Computed values

HSEsol predicts that Ti2Ni2Al(1 0 0) surface (P4/mbm) (10.1 Å thick film) has a work function φ of 3.90 eV. HSE06 predicts that AuAg2In(1 0 0) surface (I4/mmm) (8.2 Å thick film) has a work function φ of 4.36 eV. r2SCAN gives Pb substituting for In in Ba2In2O5 (C2/c) (1 in 8) a unit cell dimension a of 10.46 Å, a b-axis lattice constant of 6.004 Å, a unit-cell edge length c of 10.46 Å, an average nearest-neighbor distance at the 5-coordinate dopant site of 2.232 Å and a volumetric strain based on volume per atom of 1.313 %. PBEsol gives Hf3IrAl3Si2(10-10) surface (P-62m) (11.3 Å thick film) a surface energy of 1.72 J/m^2. PBEsol predicts that SnGe2Si2 (P1) (remark: doubtful: it relaxed to a cell whose proportions differ from the given one's by over 8%) has a mixing energy relative to Ge3Si2 and Sn3Si2 in the Imm2 structure of 21.24 meV atom⁻¹. PBEsol gives the (101) surface of Cr8Rh (I4/mmm) (5.4 Å film) an electronic density of states near the Fermi level (within about 0.2 eV) of 1.094 states/eV per atom. HISS predicts that In_Ge in LaAuGe (P-6m2) (on 1 of 12 sublattice sites) has an electronic density of states near the Fermi level (within about 0.4 eV) of 0.413 states/eV per atom. vdW-DF predicts that neutral H_i in HfPtGe (P31m) (27-atom cell, μ_i = μ_i(pure element)) (remark: doubtful: it includes the strain energy of another functional's geometry) has a defect formation enthalpy ΔH_f of 0.64 eV.